Calculated properties

Crystal  Space group  Case  Functional  n-type Seebeck coefficient S (CRTA, n = 10²¹ cm⁻³, T = 600 K) [μV K⁻¹]  Inertial (conductivity) effective mass at 10²¹ electrons/cm³ and 600 K [m0]  Fermi surface complexity factor at an electron concentration of 10²¹ cm⁻³ and 600 K  Maximum n-type power factor at 600 K (τ = 10 fs) [μW/(cm K²)]  Maximum n-type power factor along the best axis at 600 K (τ = 10 fs) [μW/(cm K²)]  n-type power factor anisotropy at 600 K (best-axis peak over worst-axis value at the same doping)
As2S3  P63  temperature: 600, bands: hse06, doping: 21  Boltzmann transport at a constant relaxation time (r2SCAN's bands fitted to HSE06's, with spin-orbit coupling)  -159  1.02  5.9  69.8  106.3  2.1